* amorphous In-Ga-Zn oxide (In:Ga:Zn = 4:1:1), Zn atom (bonded to 4 O; 3.07 Å from the defect) at an O vacancy with one H 2.6 Å away (charge -1; as H on metal; the missing O was bonded to 3 In and 1 Zn; the metals nearest to the vacant site are Ga at 1.7 Å, In at 1.7 Å, In at 2.5 Å, In at 2.9 Å and Zn at 3.2 Å): r2SCAN (remark: not checked against measurements; a learned potential made the glass; metals trap two of the electrons, and in HSE06 such forms are almost never as stable as charge +1; without the cell's charged background, about 0.2 eV higher per unit of positive charge; with the core hole its sign may differ) Zn 1s XPS binding energy shift (initial-state approximation) referenced to the mean of all Zn sites in the defect-free film -0.10 eV, Zn 1s BE shift (initial state only, same atom, defective minus pristine) -0.04 eV